formula	space group	theory	result
CsLiY2O4 (cesium lithium yttrium oxide)	P63mc	DFT-r2SCAN	enthalpy of formation -3.0 eV/atom
rock salt calcium telluride	Fm-3m	DFT-HSE06	theoretical minimum direct energy gap 3.51 eV